crystal, symmetry, case, functional, remark, result
cubic InP, F-43m, "N_P–H_i center, lowest-energy configuration for each charge state", HSE, a charge isn't stable at this strain, "(+1/0) charge transition level above the VBM at +1.5% hydrostatic volume change 1.308 eV; Ev-referenced +1/0 charge-state transition energy at +2% biaxial strain in the (001) plane, most favourable orientation 1.185 eV"
unsupported (001) nanosheet comprising 6 cationic layers of orthorhombic Pca21-HfO2, -, "polar axis c, 1×2 cell, with 2 × (OH⁻ added on the positive face and H⁺ added on the negative face), doped with 1 Al for Hf and 1 F for O per 52 Å² cell, dopants in the outermost cation layer at the polarization's negative face", PBEsol on r2SCAN+rVV10 geometries, not checked against measurements; sensitive to the arrangement of H, doping-induced shift of the vacuum level at the positive polar face relative to that at the negative polar face -1.01 eV
excess fluorine atom in a-Ti37Al27C36, -, "in one cell, at the highest saddle of the easiest endless path, with nearby atoms Al 1.78, Ti 2.06, Al 2.21 Å away, without zero-point energy", PBEsol on rescaled r2SCAN geometries, not checked against measurements; for H in metallic glasses such barriers are mostly above the measured ones; a learned potential made the glass, per-atom activation energy of the permeation coefficient with F2 gas as the reference state -2.30 eV
clean 2×1-reconstructed Si(001) surface, -, "band of the scissor of BH2 bonded to Ge (one mode per cell) at the reacting site after the step BH3(g) → BH2* + H* (at neighbouring atoms of two dimers in one row (bare Si and bare Ge)), lateral cell size 2.4 nm²", r2SCAN+rVV10, "not checked against measurements; this method's intensities are noisy on Si and Ge, and weak ones by twofold or more; the product may have lower forms", per-cell infrared absorption intensity for light polarized normal to the surface 17 km/mol
amorphous SiO2 with 4.1 OH per nm², -, "reaction [C2H2N3]* + HfCl4 → Cl* + [C2H2N3]HfCl3 at a full inhibitor layer of 1,2,4-triazole (bound by triazole + OH* → C2H2N3* + H2O; 3.4 per nm²), 1.45 nm² cell, gas at 10 Pa", transition-state theory on r2SCAN+rVV10, not checked against measurements; an unconfirmed saddle; one patch of a glass that a learned potential made; the slab has a lower form; with estimated vibrations, "log10(r_net / s⁻¹) per site at 150 °C, competing reactions neglected -10.1; log10(r_net / s⁻¹) per site at 250 °C, competing reactions neglected -5.7; log10(r_net / s⁻¹) per site at 350 °C, competing reactions neglected -3.7"
gaseous AgCl(PEt3), -, -, PBE0-D3(BJ), -, "dipole moment 10.06 D; highest occupied molecular orbital eigenvalue, ε_HOMO -6.74 eV; calculated HOMO-LUMO separation 6.18 eV; vibrational zero-point energy 529.7 kJ mol⁻¹; standard-state entropy at 298 K 500 J/(mol K); harmonic frequency of the strongest IR band 3132 cm⁻¹"
"RuO4* on O-precovered Ru(0001), 5.9 O nm⁻²", -, simulation cell of 1.02 nm² in the surface plane, RPBE//rev-vdW-DF2, the same calculation in rev-vdW-DF2 missed its lab check on clean surfaces; a bond is so stretched that an adsorbate may be little more than its pieces; an adsorbed state may be short-lived; a ligand has nearly left the adsorbed molecule, binding energy to the surface (negative if bound) -1.48 eV
α-As2Te3, C2/m, "Sb_Te defect, at the 4i position with 3 As nearest neighbours at 2.82 Å on average", r2SCAN+rVV10, -, "closest antimony–arsenic distance, charge state +1 2.70 Å; off-center displacement of Sb (charge state +1) 0.53 Å; closest antimony–arsenic distance, charge state -1 2.67 Å; off-center displacement of Sb (charge state -1) 0.10 Å"
gas-phase dissociative ionization e⁻ + TiEt → Ti + C2H5⁺ + 2 e⁻, -, -, PBE0-D3(BJ)//ωB97X-D3(BJ), not checked against measurements; a ground state's spin is unsure, thermochemical threshold Eth(0 K) 10.37 eV
oxygen vacancy near the Si4O5N2/Si(001) interface, -, "1.9 Å into the amorphous Si4O5N2 from interface 1, total charge 0, reaction: among the atoms of Si-Si + H2O, a step that breaks Si-Si and O-H and forms Si-H and Si-H", r²SCAN, one path at one site in one model; a more direct path may be much lower; not checked against measurements, apparent activation energy relative to the separated neutral site and gas-phase H2O 1.42 eV
monoclinic HfO2, P21/c, "O-vacancy-assisted migration of O-site F, path: the lowest for long-range travel within one plane, charge +3", r²SCAN, the pair may not be bound; a rival form or path lies close; not checked against measurements, "activation energy for migration under hydrostatic strain, volume change -1.5% 1.380 eV; activation energy for migration under hydrostatic strain, volume change +1.5% 1.475 eV; migration energy at -2% biaxial strain in the (001) plane 1.359 eV; migration energy at +2% biaxial strain in the (001) plane 1.416 eV; migration energy at -1% strain under uniaxial stress along [100] 1.422 eV; migration energy at +1% strain under uniaxial stress along [100] 1.436 eV"
amorphous Ga-Zn oxide (Ga:Zn = 2:1), -, "Ga atom (bonded to 5 O; to 4 O without the defect; 3.80 Å from the defect) at interstitial H (charge -1; as H on metal; nearest metals Ga at 1.7 Å, Ga at 1.8 Å, Ga at 3.2 Å, Ga at 3.3 Å and Ga at 3.6 Å)", r²SCAN, such values missed their lab check; a learned potential made the glass; usually not the lowest form at this charge; includes a lasting rearrangement of the glass, ⁷¹Ga quadrupole coupling constant (C_Q) 23.2 MHz; quadrupolar asymmetry 0.65
rutile TiO2 with 2 Al_Ti and 1 V_O per 8-f.u. cell, -, "lowest arrangement found, (101) film at 0% biaxial strain, space group Cm, the ideal rutile cell's axes", GGA-PBEsol, not checked against measurements; undoped rutile TiO2 comes out much too soft; includes local shifts around the defects, "avg. Ti polar shift ∥ a 0.043 Å; mean Ti polar displacement along the b axis 0.043 Å; c component of the average Ti polar displacement 0.045 Å; ionic polarisation (point-charge model, formal valences) 13.7 μC/cm²"
pre-abstraction complex for AlCl3 + CH3 → AlCl2 + CH3Cl (gas phase), -, spin multiplicity 2, r2SCAN-D4//ωB97X-D3(BJ), not checked against measurements, H − H(separated reactants) at 298 K -47.2 kJ mol⁻¹
Ru4Sn6Y, I-42m, geometry optimized at the r²SCAN level, LAK, -, "ρ₀λ product along a (constant mean free path approximation) 43.5 ×10⁻¹⁶ Ω m²; c-axis ρ₀λ figure of merit in the constant-mean-free-path approximation 34.3 ×10⁻¹⁶ Ω m²; resistivity scaling figure of merit ρλ (constant-λ approximation, from orientation-averaged σ) 39.9 ×10⁻¹⁶ Ω m²"
amorphous In-Ga-Zn-O (In:Ga:Zn = 2:3:1), -, "In atom (neighbours O at 2.04, 2.12, 2.16 and 2.49 Å; nearest metal Ga at 3.09 Å; 1.72 Å from the defect) with the most spin in its sphere at an O vacancy (charge +1; the missing O was bonded to 2 In and 1 Ga; nearest metals In at 1.7 Å, Ga at 1.8 Å, In at 2.5 Å, Ga at 2.9 Å and Zn at 3.0 Å)", r²SCAN, not checked against measurements; a learned potential made the glass; this method's Ga and In couplings were 30 to 70% too small in two measured radicals; the isotropic part lacks core polarization; this form is never the stable one in HSE06, isotropic ¹¹⁵In HFCC 2129 MHz; ¹¹⁵In hyperfine coupling tensor principal component (smallest in magnitude) 2066 MHz; middle eigenvalue of the In-115 hyperfine matrix (ordered by magnitude) 2066 MHz; ¹¹⁵In hyperfine coupling tensor principal component (largest in magnitude) 2253 MHz
the gas-phase ion-pair formation e⁻ + IrCp(CO)(PF3) → Ir(CO)(PF3)⁺ + Cp⁻ + e⁻, -, -, PBE0-D3(BJ)//ωB97X-D3(BJ), not checked against measurements, thermochemical threshold Eth(0 K) 10.67 eV
breakup of surface-bound Ti(CH3CH(CH2)CH3)F3 into TiF3 and CH3CH(CH2)CH3 adsorbates on aluminum-terminated gamma-TiAl(110), -, -, harmonic transition-state theory on rev-vdW-DF2, this method missed its lab check on barriers, "log10 of the forward rate coefficient in s⁻¹ at 200 °C 4.0; log10 of the forward rate coefficient in s⁻¹ at 300 °C 5.7; log10 of the forward rate coefficient in s⁻¹ at 400 °C 7.0; log10(k_rev/s⁻¹) at 300 °C, per site at unit coverages 10.1"
"Pca2₁ Hf0.5Zr0.5O2 with 6.25% Gd on cation sites, compensated by vacancies on 1.56% of O sites", -, "ε_biax = +1%, (001) film, one Hf15Zr15Gd2O63 SQS, monodomain, axes: 1 long, 3 along P (P = 0 in fluorite)", GGA-PBEsol, not checked against measurements, piezoelectric coefficient e33 -1.66 C/m²; piezoelectric coefficient e31 -1.83 C/m²; piezoelectric coefficient e32 -1.62 C/m²; piezoelectric coefficient e15 -0.34 C/m²; piezoelectric coefficient e24 0.61 C/m²
3C-CSi, F-43m, "Nb_C defect, charge state +3, Nb relaxed off-center, resembling an interstitial–vacancy pair", HSE, -, Nb–C distance for the 3 nearest C atoms among the neighbors of Nb and of its initial site 2.12 Å; longitudinal force constant between Nb and each of the 3 nearest C atoms neighboring it or its starting site 11.3 eV/Å²; Nb–Si distance for the 3 nearest Si atoms among the neighbors of Nb and of its initial site 2.32 Å; longitudinal force constant between Nb and each of the 3 nearest Si atoms neighboring it or its starting site 18.4 eV/Å²; distance r(Nb–Si) to the 4th nearest Si (counting atoms neighbouring Nb or its site before relaxation) 3.12 Å; Nb–Si bond-stretching force constant (4th closest Si atom among the neighbours of Nb and of its original site) 0.1 eV/Å²
InSb, F-43m, under [111] uniaxial tensile stress, r²SCAN, not checked against measurements, critical engineering strain εc at peak tensile stress 17.5 %
gaseous CH3CH(CH3)NCH2, -, "N2 bath gas at 100 Pa, reactant at 10 Pa", unimolecular rate theory on ωB97M(2)//PBE0-D3(BJ), the same calculation in ωB97M-V missed its lab check on main-group rates; faster routes may be missing, "log10 of the upper-bound overall first-order rate of one-step unimolecular decomposition in s⁻¹ at 100 °C -23.9; log10 of the upper-bound overall first-order rate of one-step unimolecular decomposition in s⁻¹ at 200 °C -14.7; log10 of the upper-bound overall first-order rate of one-step unimolecular decomposition in s⁻¹ at 300 °C -8.7; log10 of the upper-bound overall first-order rate of one-step unimolecular decomposition in s⁻¹ at 400 °C -4.4; T(k_tot,upper = 0.01 s⁻¹) for one-step unimolecular decomposition 475 °C"
HfSiO4, I41/amd, "Ge on Hf's site, in its lowest form at each charge", HSE, not checked against measurements, "hydrostatic strain-induced shift in formation energy for charge state q = -2 at ΔV/V = -1.5%, with EF at the valence band maximum 249 meV; hydrostatic strain-induced shift in formation energy for charge state q = -2 at ΔV/V = +1.5%, with EF at the valence band maximum -259 meV; formation enthalpy change of the defect in charge state -2 with -2% equibiaxial strain in the (001) plane, Fermi energy at the valence-band edge 388 meV; formation enthalpy change of the defect in charge state -2 with +2% equibiaxial strain in the (001) plane, Fermi energy at the valence-band edge -436 meV; change in defect formation energy at -1% strain under uniaxial stress along [100] for charge state -2, most favorable orientation, Fermi level at the VBM 92 meV; change in defect formation energy at +1% strain under uniaxial stress along [100] for charge state -2, most favorable orientation, Fermi level at the VBM -103 meV"
zinc-blende AsGa, F-43m, "As-vacancy-assisted migration of As-site P, path: the lowest for long-range travel, charge -1", HSE, -, migration barrier Em 2.39 eV